compound & space group & theory & net moment [μB per atom] \\
\hline
Lu$_2$Fe$_3$CoSi$_4$ & C222, No. 21 & r2SCAN & 0.0 \\
Cd$_2$Sc$_2$O$_5$ & P$\bar{3}$, No. 147 & r2SCAN & 0.0 \\